First-principles data

[GGA-PBEsol] tetragonal AlCoRu in I4mm: magneto-crystalline anisotropy energy (MAE) per volume (positive values favour an easy axis) = 2.747 MJ/m³, m_L (most magnetic element) = 0.032 Bohr magnetons, isotropic Poisson ratio (VRH) = 0.289, longitudinal sound velocity v_l (polycrystalline) = 6.511 km s⁻¹, v_t (polycrystal) = 3.549 km s⁻¹, Debye characteristic temperature from elastic data = 509.8 K
[rVV10] V3Mn4Ga in Pmmm (remark: doubtful): magneto-crystalline anisotropy energy (MAE) per volume (positive values favour an easy axis) = -0.090 MJ/m³, m_L (most magnetic element) = 0.024 Bohr magnetons, isotropic Poisson ratio (VRH) = 0.278, longitudinal sound velocity v_l (polycrystalline) = 6.806 km s⁻¹, v_t (polycrystal) = 3.772 km s⁻¹, Debye characteristic temperature from elastic data = 543.0 K
[GGA-PBEsol] tetragonal CdFe₂Mn in P4/mmm: magneto-crystalline anisotropy energy (MAE) per volume (positive values favour an easy axis) = -0.587 MJ/m³, m_L (most magnetic element) = -0.001 Bohr magnetons, isotropic Poisson ratio (VRH) = 0.374